## bare monoclinic HfO2(001), surface Hf atom (bonded to 6 O; 0.8 Å below the adsorbate-free surface's top heavy atom) beside intact adsorbed HCOOH, coverage 0.95 per nm²
r2SCAN on r2SCAN+rVV10 geometries results
remark: the surface is metastable, as it has a lower form; at best metastable, as a reacted form is lower; a bond of the surface opens
ground-state QTAIM charge of Hf: 2.65 e
Bader charge on core-ionised Hf, counting the hole's positive charge: 2.79 e